Computed values

| formula | method | enthalpy of formation [eV atom⁻¹] | experimental value |
|---|---|---|---|
| akimotoite (magnesium metasilicate) | vdW-DF2 | -2.93 | formation enthalpy -1486.6 kJ/mol (ilmenite, 298.15 K) |